Computed values

hexagonal Zr4AuC2P (P-6m2, No. 187)
functional: r²SCAN
states at the Fermi level: 0.39 per eV per atom

TbMg3 (Fm-3m)
functional: r²SCAN
states at the Fermi level: 0.45 per eV per atom

LaRhCuAl5 (Imm2)
functional: r²SCAN
states at the Fermi level: 0.32 per eV per atom

orthorhombic MgMn4Pd5 (Pmmm, No. 47)
functional: r²SCAN
states at the Fermi level: 0.19 per eV per atom